Calculated properties

Q: What does r2SCAN+rVV10 give for SiO2 (P6322)?
A: The hole effective mass (harmonic mean over directions) is 1.688 mₑ.

Task: estimate the hybrid DFT (HSE06) result for Al1 F6 La1 (Fm-3m, cubic) (+2% axial strain along [110] at fixed cross-section) (remark: doubtful).
Answer: hole effective mass (harmonic mean over directions) 5.783 mₑ